| crystal | symmetry | case | method | result |
|---|---|---|---|---|
| Cu | Fm-3m | solute Mo on the (111) surface, unreconstructed, with the B step (close-packed, with a triangular microfacet), on the vicinal (332) surface with terraces 11.7 Å wide, one Mo per 7.6 Å of step, with Mo in place of a step-edge Cu atom | PBEsol | vertical distance above the unrelaxed step edge -0.03 Å; signed horizontal distance from the ideal, unrelaxed step edge (downhill positive) 0.00 Å; d$_{min}$(Mo-Cu) 2.53 Å |
| ruthenium metal | P6$_3$/mmc | solute Ag on the (0001) surface, Ag adatom attached to the close-packed A step (square microfacet), one per 8.1 Å of step, unreconstructed vicinal (01$\bar{1}$9) surface, alternating A and B steps, mean terrace width 10.5 Å | PBEsol | vertical distance above the unrelaxed step edge 0.12 Å; signed horizontal distance from the ideal, unrelaxed step edge (downhill positive) 2.32 Å; d$_{min}$(Ag-Ru) 2.73 Å |